Computed values

compound & space group & system & theory & result \\
\hline
Al$_4$Ni$_3$Ru$_2$Ta & P4mm & - & r2SCAN & reflectivity R(λ = 589 nm) 45.64 %; n(589 nm) 2.926; k at 589 nm 2.473; n(193 nm) 1.952; k at 193 nm 2.231 \\
MnP-type MoAs & Pnma & - & r2SCAN & reflectivity R(λ = 589 nm) 45.95 %; n(589 nm) 3.253; n(193 nm) 2.081; k at 193 nm 2.702 \\
TiAlO₃ (titanium aluminum oxide) & Pnma, no. 62 & +4.5% biaxial strain parallel to (001), zero out-of-plane strain & PBEsol & reflectivity R(λ = 589 nm) 14.08 %; n(589 nm) 2.080; k at 589 nm 0.443; n(193 nm) 2.350; k at 193 nm 1.518 \\
NiNbTa$_2$Zr$_2$ & C2/m & - & PBEsol & reflectivity R(λ = 589 nm) 62.88 %; n(589 nm) 2.997; k at 589 nm 4.040; n(193 nm) 1.326; k at 193 nm 2.574 \\
V3B2 & P4/mbm & +1.6% biaxial strain in the (001) plane & SCAN & reflectivity R(λ = 589 nm) 54.06 %; n(589 nm) 3.617; k at 589 nm 3.190; n(193 nm) 1.671; k at 193 nm 2.583 \\
CaLaBiZrO6 & R3 & - & HSE06+BSE & reflectivity R(λ = 589 nm) 15.40 %; n(589 nm) 2.292 \\
ordered NbMo$_{0.5}$W$_{0.5}$Se$_4$ & Pm & +1% isotropic strain within the (001) plane & rev-vdW-DF2 & reflectivity R(λ = 589 nm) 40.56 %; n(589 nm) 4.334; k at 589 nm 0.846; n(193 nm) 1.348; k at 193 nm 2.183 \\
Ru$_6$Ti$_2$C & Fm$\bar{3}$m & - & PBEsol & reflectivity R(λ = 589 nm) 62.21 %; n(193 nm) 1.316 \\
Mg2Lu2O5 & P63/mmc & - & HSE06+BSE & reflectivity R(λ = 589 nm) 9.575 %; n(589 nm) 1.896 \\
NiPdTa$_2$Si$_4$ & Pm & - & SCAN+rVV10 & reflectivity R(λ = 589 nm) 51.15 %; n(589 nm) 3.673; k at 589 nm 2.870; n(193 nm) 2.087; k at 193 nm 2.697 \\
InPt$_2$Ti$_2$ & P4/mbm & - & r2SCAN & reflectivity R(λ = 589 nm) 56.53 %; k at 589 nm 3.458; n(193 nm) 1.163; k at 193 nm 2.435 \\
TiP-type HfAs & - & - & mBEEF & reflectivity R(λ = 589 nm) 53.42 %; n(589 nm) 2.764; k at 589 nm 3.093; n(193 nm) 1.857; k at 193 nm 2.536 \\
In$_3$B$_2$AsSb$_4$ & Imm2 & - & PBEsol & reflectivity R(λ = 589 nm) 39.31 %; n(589 nm) 3.730; k at 589 nm 1.487; n(193 nm) 0.916; k at 193 nm 2.320 \\
Cu$_4$CdCaO$_6$ & Pmm2 & +0.5% isotropic strain within the (001) plane & r2SCAN & reflectivity R(λ = 589 nm) 18.40 %; n(589 nm) 1.910; k at 589 nm 0.946; n(193 nm) 1.803; k at 193 nm 0.921 \\
SnHgCu$_2$Se$_4$ & I$\bar{4}$ & - & r2SCAN & reflectivity R(λ = 589 nm) 31.69 %; n(589 nm) 3.035; k at 589 nm 1.221; n(193 nm) 2.074; k at 193 nm 1.735 \\
NbTaZr & P3m1 & -3.6% isotropic strain within the (0001) plane & PBEsol & reflectivity R(λ = 589 nm) 61.49 %; k at 589 nm 3.688; n(193 nm) 1.013; k at 193 nm 2.922 \\